Calculated properties

When Co3Pt7 [C2/m, monoclinic] is calculated with r2SCAN + SOC, the magnetocrystalline anisotropy constant is 2.48 MJ/m³, the magnetic anisotropy energy (MAE) is 0.73 meV per magnetic atom, the anisotropy field B_a is 8.7 T, the magnetic hardness parameter κ is 2.45, the theoretical maximum energy product is 103 kJ/m³ and the spin magnetisation is 0.72 T.

When CsMnS2 [C2/m, monoclinic] is calculated with r2SCAN + SOC, the magnetocrystalline anisotropy constant is 0.73 MJ/m³ and the magnetic anisotropy energy (MAE) is 0.53 meV per magnetic atom.